SiO2/Si0.75Ge0.25(001) strained to Si, Si dangling bond (backed by two Si and one Ge, a centre of the Pb family) with N in place of the Si near the interface, at a depth of 0.9 Å in the Si0.75Ge0.25 from interface 1 / DFT-r2SCAN (remark: one site in one model; not checked against measurements) / passivation reaction energy (negative if exothermic) exchanging atoms with N2 molecules and Si (Fermi level at mid-gap of Si0.75Ge0.25): -1.64 eV